Within r²SCAN, strontium tellurite in #14 is found to have an electron effective mass of 1.32 m₀.
Within PET-OMat-S (machine-learned potential), SrLaPt2P2 in P-3m1 (+2% biaxial strain in the (0001) plane, other dimensions held) is found to have a strain energy of 13.64 meV per atom and a direction-averaged in-plane stress σ$_{ip}$ (positive for tension) of 4.779 GPa.
VMo$_{3}$B$_{4}$ in #6 was studied in DFT-LDA, where its average DOS within approximately ±0.4 eV of the Fermi level equals 0.515 states/eV per atom.
Within optB88-vdW, Ga$_{2}$Bi$_{2}$Se$_{5}$ in #164 (remark: doubtful: it includes the strain energy of another functional's geometry) is found to have a heat of formation of -0.39 eV/atom.